DFT results

rock-salt GaN (Fm-3m), Ag substituting for Ga, 1 in 16 by AM05 (remark: doubtful: the moment doesn't fit the electron count, so bands are partly filled on this k-mesh) -> net spin moment of the cell 1.418 μB, largest spin moment on one atom 0.327 μB
YbBO3 (R-3c), Si substituting for B, 1 in 8 by TPSS (remark: 4f moments left out) -> net spin moment of the cell 1 μB, largest spin moment on one atom 0.262 μB
monoclinic HgZn₂S₃ (Cm), arsenic atom occupying a sulfur lattice site (next to 2 Hg and 2 Zn), 1 in 15 by PBEsol (remark: doubtful: it relaxed to a cell whose proportions differ from the given one's by over 8%) -> net spin moment of the cell 0.708 μB, largest spin moment on one atom 0.132 μB
tetragonal germanium disulfide (GeS₂) (I-42d), cadmium atom occupying a germanium lattice site, 1 in 10 by AM05 -> net spin moment of the cell 1.922 μB, largest spin moment on one atom 0.302 μB
trigonal Sr₃Ga₃Si₂SbO₁₄ (P321), cadmium atom occupying a gallium lattice site, 11.1% Cd by PBEsol -> net spin moment of the cell 1 μB, largest spin moment on one atom 0.189 μB
Rb2NaTlF6 (Fm-3m), Pb substituting for Tl, 1 in 4 by PBEsol (remark: doubtful: the cell isn't fully relaxed) -> net spin moment of the cell 1 μB, largest spin moment on one atom 0.216 μB
rhombohedral Ag₃CuCo₂Sn₂ (R-3m), neutral cobalt monovacancy, 32-atom cell by PBEsol (remark: doubtful) -> net spin moment of the cell 1.164 μB
Cs2CrHg2Br4 (I4/mmm), Cd substituting for Hg, 1 in 8 by PBEsol -> net spin moment of the cell 16 μB, largest spin moment on one atom 3.470 μB
monoclinic TiSi₂C₃ (Cm), neutral carbon monovacancy (site 4 of 6), 48-atom cell by PBEsol -> net spin moment of the cell 2 μB, largest spin moment on one atom 0.362 μB
monoclinic KLa₂TaO₆ (C2/m), chlorine atom occupying an oxygen lattice site (site 1 of 4), 1 in 24 by PBEsol -> net spin moment of the cell 1 μB, largest spin moment on one atom 0.054 μB
triclinic K₂AuMnBr₆ (P-1), cesium atom occupying a potassium lattice site, 1 in 6 by r²SCAN -> net spin moment of the cell 12 μB, largest spin moment on one atom 3.977 μB
Y2C3N6 (C2/m), Mn substituting for Y, 12.5% Mn by PBEsol -> net spin moment of the cell 4 μB, largest spin moment on one atom 3.435 μB
stannite Cu₂HgSnTe₄, zirconium atom occupying a mercury lattice site, 1 in 4 by PBEsol (remark: doubtful) -> net spin moment of the cell 0.444 μB, largest spin moment on one atom 0.156 μB
monoclinic Bi₂Se₃O₁₀ (C2/c), cadmium atom occupying a bismuth lattice site, 1 in 4 by mTASK -> net spin moment of the cell 1 μB, largest spin moment on one atom 0.266 μB
monoclinic Mg₂MnSe₃ (Cm), neutral selenium monovacancy (next to 2 Mg and 2 Mn), 30-atom cell by rMS-RPBEl (remark: not the ground state) -> net spin moment of the cell 25 μB, largest spin moment on one atom 4.474 μB
monoclinic sodium strontium orthoborate (NaSrBO₃) (P2₁/c), neutral strontium monovacancy, 48-atom cell by mTASK -> net spin moment of the cell 2 μB, largest spin moment on one atom 0.201 μB